Calculated properties

r2SCAN ΔSCF on r2SCAN+rVV10 geometries run on bare β-Si3N4(10-10), F atom (bonded to Si of the surface; one of 2 alike) of reacted WF6 (split into F4W (on N) and 2 × F (on Si)), coverage 0.76 per nm² (remark: its lab check passed, but had no case like this; other products may be lower) finished: core-level F 1s binding energy (from the vacuum level of the adsorbate-free surface, calibrated to one measured line) = 692.08 eV
r2SCAN ΔSCF on r2SCAN+rVV10 geometries run on aminated monoclinic HfO2(001), with 3.8 bridging NH2 and 3.8 bridging OH per nm², F atom (in C4F5; bonded to C; F-C 1.33 Å; one of 4 alike) of reacted hexafluorobutadiene (split into C4F5 (on O) and F (on Hf)), coverage 0.95 per nm² (remark: its lab check passed, but had no case like this; the surface is metastable, as it has a lower form; other products may be lower) finished: core-level F 1s binding energy (from the vacuum level of the adsorbate-free surface, calibrated to one measured line) = 692.39 eV